Calculated properties

| Compound | System | Functional | Remark | E_sol(Ba) per Ba, rocksalt BaO absorbed, monoclinic HfO2 expelled [eV per Ba] | Vacuum-level step change abs(ΔE_vac(doped) − ΔE_vac(undoped)) [eV] |
|---|---|---|---|---|---|
| Pca2_1 HfO2 (100) slab in vacuum (6 cation layers) | polar axis c, 1×2 cell, bare, doped with 1 Ba for Hf and 1 O vacancy per 51 Å² cell, dopants in the middle layers | r2SCAN+rVV10 | not checked against measurements | 1.759 | 0.94 |